Calculated properties

[r2SCAN molecular dynamics] originally bare wurtzite ZnO(10-10) on which O has been replaced by 2 Cl at 4.5 per nm², recoil ejection of ZnCl from the surface, outward-normal kick to the whole ZnCl group incl. shared ligands, 1 Zn-O, 2 Zn-Cl and 1 Cl-Zn bonds to the surface, Zn 1.23 Å below the highest atom, 1.34 nm² cell, 0 K, one trajectory, 9.182 eV recoil (remark: may be off, as the trajectory didn't conserve energy well): Zn2Cl4 desorption angle, measured from the normal as it comes clear = 45 °, lateral kinetic energy of Zn2Cl4 as it clears the surface = 0.44 eV, rovibrational kinetic energy of Zn2Cl4 as it clears the surface = 3.09 eV, substrate kinetic energy as Zn2Cl4 escapes from the surface = 1.29 eV, maximum atomic displacement in the slab as the Zn2Cl4 clears the surface = 1.50 Å
[r2SCAN molecular dynamics] fluorinated m-ZrO2(-111) slab with F coverage of 18.0 nm⁻², recoil ejection of ZrF from the surface, outward-normal kick to the whole ZrF group incl. shared ligands, 3 Zr-O, 3 Zr-F and 1 F-Zr bonds to the surface, Zr 2.30 Å below the highest atom, 1.33 nm² cell, 0 K, one trajectory, 17.5 eV recoil (remark: may be off, as the trajectory didn't conserve energy well): ZrF2O desorption angle, measured from the normal as it comes clear = 51 °, lateral kinetic energy of ZrF2O as it clears the surface = 1.15 eV, rovibrational kinetic energy of ZrF2O as it clears the surface = 0.98 eV, substrate kinetic energy as ZrF2O escapes from the surface = 3.98 eV, maximum atomic displacement in the slab as the ZrF2O clears the surface = 2.96 Å